{"compound": "In6N4PAs", "space_group": "P3m1, #156", "method": "DFT (LDA)", "calculated occupied-unoccupied gap [eV]": 0.000}
{"compound": "TiRhAs", "space_group": "P31m, #157", "system": "neutral vacant arsenic site (next to 6 Rh and 3 Ti), 27-atom cell, μ_i = μ_i(pure element)", "method": "rev-vdW-DF2", "remark": "doubtful: it includes the strain energy of another functional's geometry", "formation energy E_f [eV]": 1.03}
{"compound": "TaNb7", "space_group": "I4/mmm", "system": "neutral Nb vacancy (site 1 of 3), 32-atom cell", "method": "hybrid DFT (HSE06)", "density of states within about 0.4 eV of the Fermi energy [states/eV per atom]": 1.150}
{"compound": "TlCdInBr6", "system": "(11-20) slab, ca. 10 Å thick", "method": "HISS+SOC", "EA [eV]": 3.76}
{"compound": "Sr2RuRhGe2", "space_group": "P-4m2", "method": "DFT (r2SCAN)", "density of states within about 0.4 eV of the Fermi energy [states/eV per atom]": 0.503}
{"compound": "La3Rh4Ga2", "space_group": "C2/m, #12", "system": "neutral rhodium antisite on the gallium site, 27-atom host supercell", "method": "DFT (r2SCAN)", "density of states within about 0.4 eV of the Fermi energy [states/eV per atom]": 0.606}
{"compound": "ordered GaP0.25Sb0.75", "space_group": "R3m, #160", "system": "magnesium incorporated on the gallium sublattice (site 1 of 4), site fraction 1/16", "method": "DFT (LDA)", "density of states within about 0.4 eV of the Fermi energy [states/eV per atom]": 0.141}
{"compound": "BaPtAl2", "space_group": "Cmcm, #63", "method": "rMS-RPBEl", "density of states within about 0.2 eV of the Fermi energy [states/eV per atom]": 0.558}
{"compound": "Pd4In3", "space_group": "R-3", "system": "Pb substituting for In, 1 in 12", "method": "DFT (r2SCAN)", "unit-cell edge length a [Å]": 12.29, "c lattice constant [Å]": 5.591, "average nearest-neighbor distance at the 14-coordinate dopant site [Å]": 3.088, "volume change per atom [%]": 1.374}
{"compound": "W2SiC", "space_group": "Pmm2, #25", "method": "DFT (r2SCAN)", "density of states within about 0.4 eV of the Fermi energy [states/eV per atom]": 0.496, "Hill-averaged shear modulus G_H [GPa]": 104.7, "Hill Young's modulus E_H [GPa]": 277.0, "polycrystalline Poisson's ratio ν (Hill average)": 0.323, "longitudinal sound velocity v_l (polycrystalline) [km s⁻¹]": 5.562, "isotropic aggregate V_S [km s⁻¹]": 2.844}
{"compound": "TiNbCAs", "space_group": "P-6m2, #187", "system": "phosphorus incorporated on the arsenic sublattice (next to 6 Ti), site fraction 1/8", "method": "r²SCAN-L", "remark": "doubtful: it includes the strain energy of another functional's geometry", "energy of substitution [eV]": -0.42}
{"compound": "Fe6PdNi5", "space_group": "Cmmm, #65", "system": "(010) facet, film thickness 10.6 Å", "method": "PBEsol+DMFT", "largest long-lived d-shell local moment in the paramagnetic state [Bohr magnetons]": 2.745, "largest instantaneous d-shell moment m_inst [Bohr magnetons]": 2.887}
{"compound": "PtCu2Al", "space_group": "C2/m, #12", "method": "DFT (r2SCAN)", "density of states within about 0.2 eV of the Fermi energy [states/eV per atom]": 0.279, "mean carrier speed at the Fermi energy [10⁵ m/s]": 8.806}
{"compound": "CsCl-type LaTl", "space_group": "Pm-3m", "system": "(110) surface, 11.1 Å film", "method": "DFT (r2SCAN)", "calculated bandgap energy [eV]": 0.00}
{"compound": "SrCuSn2", "space_group": "Cmcm, #63", "system": "(001) facet, film thickness 9.0 Å", "method": "hybrid DFT (HSE06)", "work function [eV]": 4.02}
{"compound": "SrSiV2O8", "space_group": "P-3, #147", "method": "DFT-PBEsol", "ΔE_f [eV atom⁻¹]": -2.67}
{"compound": "blue gold (AuIn2)", "system": "nickel incorporated on the indium sublattice, site fraction 1/16", "method": "HSE12s", "density of states within about 0.4 eV of the Fermi energy [states/eV per atom]": 0.340}
{"compound": "Y3NiAl3Ge2", "space_group": "P31m", "method": "DFT (r2SCAN)", "unit-cell edge length a [Å]": 6.937, "c lattice constant [Å]": 4.161}
{"compound": "V3Rh7", "system": "(100) slab, slab thickness ca. 13 Å, Miller indices {110} referred to the underlying cubic lattice", "method": "DFT-PBEsol", "unit-cell edge length a [Å]": 3.765, "b [Å]": 5.303, "mean nearest-neighbor separation [Å]": 2.519, "thickness between the outermost atoms [Å]": 11.77}
{"compound": "PtAu4Ag", "space_group": "Cmmm, #65", "system": "neutral vacant platinum site, 36-atom cell, μ_i = μ_i(pure element)", "method": "mBEEF", "remark": "doubtful: it includes the strain energy of another functional's geometry", "formation energy E_f [eV]": 0.26}
{"compound": "LaRuGe", "space_group": "P4/nmm", "system": "(100) surface, 8.6 Å film", "method": "HISS", "work function [eV]": 3.33}
{"compound": "Ir2ZnGa", "space_group": "P4/mmm, #123", "system": "(110) facet, film thickness 10.6 Å", "method": "DFT (r2SCAN)", "mean nearest-neighbor separation [Å]": 2.565, "film thickness (nucleus to nucleus) [Å]": 8.794, "minimum interatomic distance [Å]": 2.514}
{"compound": "AgMnBr3", "space_group": "C2/m, #12", "system": "(010) facet, film thickness 12.2 Å", "method": "HISS", "calculated bandgap energy [eV]": 4.39}
{"compound": "delafossite LaCuO2", "space_group": "R-3m, #166", "system": "niobium incorporated on the lanthanum sublattice, site fraction 1/8", "method": "DFT (r2SCAN)", "unit-cell edge length a [Å]": 3.796, "c lattice constant [Å]": 16.68, "average nearest-neighbor distance at the 6-coordinate dopant site [Å]": 2.123, "volume change per atom [%]": -4.108}